DFT results

adsorbate-free AlN(11-20), neutral Y atom on Al's site, 1.07 nm² cell; HSE06-D3(BJ)//r2SCAN+rVV10 (remark: its k-points omit Γ, so the gap may be too wide); theoretical gap of the thin slab with its surface states (with Y in the top atomic layer): 4.17 eV; highest occupied level of the slab (with Y in the top atomic layer, relative to vacuum): -5.68 eV; lowest unoccupied level of the slab (with Y in the top atomic layer, relative to vacuum): -1.51 eV; theoretical gap of the thin slab with its surface states (with Y in the second atomic layer): 4.44 eV; highest occupied level of the slab (with Y in the second atomic layer, relative to vacuum): -6.45 eV; lowest unoccupied level of the slab (with Y in the second atomic layer, relative to vacuum): -2.01 eV
amorphous phase of InGaZnO4 (270 K/ps quench), O atom (bonded to 1 In and 2 Ga at 1.82 to 2.04 Å), defect-free, quenched sample 8; LAK on r2SCAN geometries (remark: such values missed their lab check; a learned potential made the glass); quadrupole coupling C_Q of ¹⁷O: 4.37 MHz
the gas-phase dissociative electron attachment e⁻ + AsH2(NHtBu) → AsH2⁻ + NHtBu; PBE0-D3(BJ)//ωB97X-D3(BJ) (remark: not checked against measurements); thermochemical threshold energy at 0 K: 1.27 eV
amorphous indium gallium zinc oxide with an atomic ratio of In:Ga:Zn = 2:1:3, O atom (bonded to 1 In and 3 Zn; 3.35 Å from the defect) at interstitial H (charge +1; as a hydroxyl; nearest metals Zn at 2.3 Å, Zn at 2.3 Å, Zn at 2.7 Å, Zn at 2.7 Å and Ga at 2.8 Å); LAK on r2SCAN geometries (remark: such values missed their lab check; a learned potential made the glass); quadrupole coupling C_Q of ¹⁷O: -2.76 MHz
β-Si3N4(0001) with 6.0 NH2 and 6.0 NH per nm², band of the N-H stretch of hydrogen-bonded NH2 bonded to Si (one mode per cell) at the reacting site after the step N-H* + Hf(NMe2)4 → N-Hf(NMe2)3* + HNMe2, 1.5 nm² cell; DFT-PBEsol (remark: not checked against measurements; the product may have lower forms); infrared intensity (per cell, field normal to the surface): 93 km/mol
regular Hf–O bond near the interface between amorphous InGaZn4O7 and amorphous HfO2 on top of it, 0.9 Å into the amorphous HfO2 from interface 1, total charge 0, reaction: Hf-O + H2 → Hf-H + H-O; r2SCAN + harmonic transition-state theory (remark: one path at one site in one model; the reactants have a lower arrangement; only H's modes are counted; no tunnelling; not checked against measurements); kinetic isotope effect on the forward rate, hydrogen over deuterium (at 125 °C): 2.2; kinetic isotope effect on the forward rate, hydrogen over deuterium (at 400 °C): 1.9
gas-phase reaction SiCl4 → SiCl3 + Cl; a collision-limit estimate on ωB97M-V//PBE0-D3(BJ) with Lindemann falloff (remark: not checked against measurements); log10 of an upper bound on the rate constant in s⁻¹ (300 °C, in 100 Pa of N2): -25.2
Hf(NEtMe)4 adsorbed on bare cubic TaN(100), distorted, coverage 0.65 per nm², intact; vdW-DF2 (remark: the same calculation in r2SCAN+rVV10 missed its lab check; the thin slab distorts; the surface is metastable, as it has a lower form); adsorption energy (negative if bound): -2.39 eV
CF2 adsorbed on Si-CH3-terminated a-SiO2 (4.1 Si-CH3 nm⁻²), coverage 0.69 per nm², intact; r2SCAN+rVV10 (remark: one small patch, and a learned potential made the glass; at best metastable, as a reacted form is lower in r2SCAN+rVV10); shortest nonbonded distance from adsorbate C to surface O: 2.84 Å; largest change in C-F bond length on adsorption: -0.004 Å
Al (#225), defect pair of interstitial oxygen and off-center fluorine substituting for aluminum, 108-site supercell, 2.33 Å apart, sharing 2 host neighbours, F beside 3 Al, O beside 4 Al; PBEsol on rescaled r2SCAN geometries (remark: not checked against measurements; takes r2SCAN's k-mesh correction, which is too large for this functional; may include binding to the vacancy beside F; the interaction reaches far, so further shells and periodic images may matter); binding energy (positive if they attract): 0.306 eV
hydrogenated amorphous silicon nitride (SiN:H) with 20% H (modelled as Si44N62H26), reaction Si-N + NH3 → Si-NH2 + H-N of one molecule with one Si-N bond, at one 1.79 Å bond picked for a low transition state and for a low product, with the attacked Si bonded to 1 H and 3 N, and the leaving N to 1 H and 2 Si at angles of 109° and 136° to the bond; PBE0-D3(BJ) on r2SCAN+rVV10 geometries (remark: not checked against measurements; the glass is a bond-switching model; includes a lasting rearrangement of the glass); energy of the molecule beside the bond before it reacts (relative to the free gas and the empty glass): -0.54 eV
amorphous In-Ga-Zn oxide (In:Ga:Zn = 1:1:2), O atom (bonded to 1 In, 1 Ga and 2 Zn; 3.51 Å from the defect) at interstitial H (charge +1; as a hydroxyl; nearest metals Zn at 2.4 Å, Zn at 2.6 Å, Zn at 2.9 Å, In at 2.9 Å and In at 3.4 Å); HSE06 on r2SCAN geometries (remark: such values missed their lab check; a learned potential made the glass); quadrupole coupling C_Q of ¹⁷O: 2.86 MHz
clean (100) surface of TiN, reaction Mo(C6H6)2 → C12H11Mo* + H* (by C-H scission, on the surface's metal atoms) at a full inhibitor layer of butanethiol (bound by BuSH → C4H9S* + ½ H2; 5.6 per nm²), 1.78 nm² cell, gas at 10 Pa; transition-state theory on r2SCAN+rVV10 (remark: not checked against measurements; from a constrained structure, not a true saddle; its electronic state is in doubt; the inhibitors move aside, over an unknown barrier; the reference layer relaxed to a lower form; with estimated vibrations); log10 of the prefactor of the reaction from the adsorbed state in s⁻¹ (250 °C): 12.7; log10 of the rate constant of the reaction from the adsorbed state in s⁻¹ (250 °C): -53.3
a free-standing (011) film of 5 cation layers cut from polar orthorhombic (Pmn21) HfO2, indexed on a 3.4 × 5.1 × 3.8 Å cell, with 1 × (F⁻ added on the positive face and O replaced by F on the negative face) per 43 Å² cell; one-shot HSE06 on r2SCAN+rVV10 orbitals and geometries (remark: not checked against measurements); energy of the crystal that it was cut from relative to the bulk monoclinic (P21/c) phase: 136.2 meV per cation
the gas-phase dissociative ionization e⁻ + SiF2(OEt) → SiF(OEt)⁺ + F + 2 e⁻; PBE0-D3(BJ)//ωB97X-D3(BJ) (remark: not checked against measurements); thermochemical threshold energy at 0 K: 13.69 eV
ZB GaAs, substitutional Cr on the Ga site, net spin 3 μB at charge 0 and 4 μB at charge -1; DD-r2SCAN (remark: such values missed their lab check); emission width at 0 K (electron capture at charge 0): 0.10 eV; emission width at 0 K (hole capture at charge -1): 0.11 eV
an SnS-type monolayer of SnS, at -4% biaxial strain, relaxed from a polar start; HSE06 on r2SCAN+rVV10 geometries (remark: not checked against measurements); in-plane 2D polarization: 290 pC/m; effective charge of a metal atom over its polar displacement: 4.7 e
amorphous gallium zinc oxide with an atomic Ga:Zn ratio of 5:1, Ga atom (bonded to 4 O; 3.32 Å from the defect) at interstitial H (charge +1; as a hydroxyl; nearest metals Ga at 2.4 Å, Zn at 2.4 Å, Ga at 2.6 Å, Ga at 3.1 Å and Ga at 3.2 Å); DFT-r2SCAN (remark: not checked against measurements; a learned potential made the glass; without the cell's charged background, about 0.2 eV higher per unit of positive charge; with the core hole its sign may differ); initial-state Ga 1s binding-energy shift (relative to its element's mean in the defect-free film): 0.26 eV; initial-state Ga 1s binding-energy shift (relative to the same atom without the defect): 0.16 eV
(100)-oriented Si0.5Ge0.5 in the 2×1 dimer reconstruction with one chemisorbed H at every dimer atom, surface Si atom (bonded to Si and 2 Ge, and to O of the adsorbate; level with the adsorbate-free surface's top heavy atom) beside reacted EtCOOH (turned into C3H7O2 (with H from the slab, on Si)), coverage 0.82 per nm²; HSE06 ΔSCF on r2SCAN+rVV10 geometries (remark: one random arrangement of the alloy; other products may be lower); core-level Si 2p3/2 binding energy (from the vacuum level of the adsorbate-free surface, calibrated to one measured line): 104.83 eV; core-level Si 2p3/2 binding-energy shift (relative to the substrate's own line): 0.83 eV
Al2O3 on (0001) 4H-SiC, C atom (bonded to 4 Si at 1.88 to 1.90 Å; 1.5 Å into the 4H-SiC from the interface at the Si face (0001) of 4H-SiC) in a stack; DFT-HSE06 (remark: one small model of the interface); intrinsic-atomic-orbital (IAO) charge of C (ground state): -1.10 e
Cl atom transfer from adsorbed MoOCl3 to the Si-terminated Mo3Si(110) surface, leaving MoOCl2*; RPBE//rev-vdW-DF2 (remark: the top lies below the separated reactants or products); activation barrier from the adsorbed reactant: -0.19 eV; energy of the transition state relative to the gas-phase reactant: -1.38 eV
surface step BH3* + F* → BH2* + HF* on the (111) face of rhodium; RPBE//rev-vdW-DF2 (remark: not checked against measurements); reaction energy (each species adsorbed separately): -0.30 eV
reaction Al(N(CH3)2)2(CH3)* → Al(N(CH3)2)2* + CH3* on Al-terminated γ-TiAl(110); rev-vdW-DF2 (remark: this method missed its lab check; the saddle has no imaginary mode on a rigid slab); activation barrier from the adsorbed reactant: 0.74 eV; energy of the transition state relative to the gas-phase reactant: -1.91 eV
Mo(PF2)(PF3)3(ads) on Mo(110); r2SCAN+rVV10//rev-vdW-DF2 (remark: the same calculation in rev-vdW-DF2 missed its lab check); formation energy (against Mo(s), HF(g), PH3(g) and H2(g)): -10.86 eV